Computed values

[r2SCAN meta-GGA] Cd6ZnS7 in R3m: a-axis length = 4.100 Å, lattice parameter c = 70.75 Å, ρ = 4.663 g/cm^3, mean nearest-neighbour distance = 2.497 Å
[DFT (PBEsol)] Sr2CdBi2 in Cmc21: a-axis length = 4.856 Å, b-axis lattice constant = 18.05 Å, lattice parameter c = 7.790 Å, ρ = 6.863 g/cm^3, mean nearest-neighbour distance = 3.105 Å
[r2SCAN meta-GGA] ordered In0.5Al0.5P in P-4m2, +1.5% biaxial strain in the (110) plane: a-axis length = 4.013 Å, lattice parameter c = 5.775 Å, ρ = 3.640 g/cm^3, mean nearest-neighbour distance = 2.436 Å, shortest center-to-vertex distance in the Al coordination polyhedron = 2.399 Å, maximum first-shell bond length around aluminum = 2.399 Å
[r2SCAN meta-GGA] Hf2RhAu3 in P4mm, +0.5% uniaxial strain along [110]: a-axis length = 3.511 Å, lattice parameter c = 8.672 Å, ρ = 16.32 g/cm^3, mean nearest-neighbour distance = 2.818 Å, shortest center-to-vertex distance in the Au coordination polyhedron = 2.795 Å, maximum first-shell bond length around gold = 3.020 Å